Simulation summary

Cd_C in diamond (carbon) (charge -1, spin 1/2, about C3v symmetry, nucleus: C with 4 C at 1.49 to 1.56 Å, 1.49 Å from the atom with the most spin, mean of 3 alike) was studied in DD-PBE0 on HSE06 geometries, where its isotropic ¹³C hyperfine coupling constant equals -17.9 MHz, its anisotropic ¹³C HFC A_aniso (A∥ = A_iso + 2A_aniso) equals 1.05 MHz and its spin density integrated over the atom's Voronoi cell equals 0.000 electrons.

Mo_Si in 3C-silicon carbide (F-43m) (3C polytype, charge 0, spin 1, about Td symmetry, nucleus: C with 4 Si at 1.88 to 1.89 Å, 4.78 Å from the atom with the most spin, mean of 12 alike) was studied in r²SCAN on HSE06 geometries (remark: in a test radical the isotropic part was over 25% off the all-electron value), where its isotropic ¹³C hyperfine coupling constant equals 2.35 MHz and its anisotropic ¹³C HFC A_aniso (A∥ = A_iso + 2A_aniso) equals 0.27 MHz.